With r²SCAN+rVV10, we obtain for Lu2BiGaS6 (space group P21/m) a principal component of the electric field gradient at the bismuth site of 17.7 ×10²¹ V/m², a ηQ(Bi) of 0.99, a Bi quadrupolar coupling constant CQ (absolute value) of 180 MHz, a highest-frequency Bi NQR line of 27.5 MHz, a principal component of the electric field gradient at the gallium site of 3.93 ×10²¹ V/m² and a ηQ(Ga) of 0.78. Calculations on monoclinic CdBiSb (space group C2/m) with r²SCAN+rVV10 yield a principal component of the electric field gradient at the cadmium site of 9.53 ×10²¹ V/m², a ηQ(Cd) of 0.37, a principal component of the electric field gradient at the bismuth site of 18.7 ×10²¹ V/m², a ηQ(Bi) of 0.47, a Bi quadrupolar coupling constant CQ (absolute value) of 191 MHz and a highest-frequency Bi NQR line of 31.2 MHz. Calculations on orthorhombic NaNpO2(OH)2 (space group P2_12_12_1) with r²SCAN+U yield a principal component of the electric field gradient at the sodium site of 1.56 ×10²¹ V/m², a ηQ(Na) of 0.50, a Na quadrupolar coupling constant CQ (absolute value) of 3.92 MHz and a highest-frequency Na NQR line of 2.04 MHz. Calculations on orthorhombic BPS4 (space group I222) with r²SCAN+rVV10 yield a principal component of the electric field gradient at the sulfur site of 17.3 ×10²¹ V/m², a ηQ(S) of 0.91, a S quadrupolar coupling constant CQ (absolute value) of 29.1 MHz and a highest-frequency S NQR line of 16.4 MHz.